First-principles data

Formula & Space group & Case & Method & Result \\
\hline
Ta4SiS2 & I4/mcm & (110) surface & DFT (r2SCAN) & work function 4.2 eV \\
ordered Mg$_{0.9375}$Zn$_{0.0625}$S & I-43m, No. 217 & - & DFT (r2SCAN) & calculated band gap 4.0 eV \\
K$_2$Ti$_2$O$_5$ & C2/m, No. 12 & - & DFT (r2SCAN) & bulk modulus 63 GPa \\
Y$_{16}$MnGa$_{15}$O$_{48}$ & P-1, No. 2 & - & r2SCANh & calculated band gap 2.4 eV \\